First-principles data

## CsRbCd2Sb2 (#164), Sn_Sb, 1 of 8 replaced
r2SCAN meta-GGA results
ΔE_sub: 1.3 eV

## V6RhCu (#200), Pt_Rh, 1 of 4 replaced
PET-OMat-S (machine-learned potential) results
ΔE_sub: -0.5 eV

## W3MoSe7Te (#6), Cl_Se (site 5 of 7), 1 of 28 replaced
PET-OMat-S+D3(BJ) (machine-learned potential) results
ΔE_sub: 0.3 eV

## 1T-TiSe2 (P-3m1), Si substituting for Se, 1 in 18
HSE06 hybrid DFT results
remark: doubtful: it includes the strain energy of another functional's geometry
ΔE_sub: 3.8 eV

## Ca4AuAg2 (#166), Cd_Ag, 1 of 8 replaced
r2SCAN meta-GGA results
ΔE_sub: 0.0 eV

## Ti3Pt (Pm-3n), Ag substituting for Ti, 1 in 24
HSE06 hybrid DFT results
ΔE_sub: 0.9 eV

## Sc3GaAlN5 (#160), C_N (site 4 of 5), 1 of 20 replaced
HSE06 hybrid DFT results
remark: doubtful: it includes the strain energy of another functional's geometry
ΔE_sub: 4.2 eV

## CoPtF6 (R-3), Ga substituting for Co, 1 in 4
SCAN+rVV10 results
remark: doubtful: it includes the strain energy of another functional's geometry
ΔE_sub: -0.8 eV

## FeCo2AlC (#10), Mo_Fe, 1 of 6 replaced
r²SCAN+rVV10 results
remark: doubtful: it includes the strain energy of another functional's geometry
ΔE_sub: 0.3 eV

## GeSi12C (#160), In_Ge, 1 of 4 replaced
GGA-PBEsol results
ΔE_sub: 1.4 eV

## Pb4Sn2S3Se3 (P1), Tl substituting for Pb (site 4 of 4), 1 in 8
GGA-PBEsol results
remark: doubtful
ΔE_sub: 0.5 eV

## Hf6PtGe2 (P31m), Ag substituting for Pt, 1 in 6
GGA-PBEsol results
ΔE_sub: 2.6 eV

## Ti3Ni4Ge2Si2 (C2/m), Pd substituting for Ni, 1 in 12
GGA-PBEsol results
ΔE_sub: 0.3 eV

## Hf2CrSi2 (#127), Ti_Cr, 1 of 6 replaced
r²SCAN+rVV10 results
remark: doubtful: it includes the strain energy of another functional's geometry
ΔE_sub: -1.0 eV

## IrSn (P-3m1), Pt substituting for Ir, 1 in 18
GGA-PBEsol results
ΔE_sub: -0.9 eV

## Ti2TlC MAX phase, B_C, 1 of 8 replaced
r2SCAN meta-GGA results
ΔE_sub: 1.3 eV